Computed values

When defect complex V_O + 2 H near the heterointerface of an amorphous Al₂O₃ film on amorphous InGaZnO₄ (distance from interface 1 into the amorphous InGaZnO₄: 0.2 Å) is calculated with TASK (remark: one site in one model; the passivant doesn't stay bonded at the defect; an unsure charge correction; its depth differs with its charge; the same calculation in HSE06 missed its lab check), the trap energy ET − EV for the +4/+2 transition, with respect to the a-InGaZnO₄ valence band is 1.24 eV.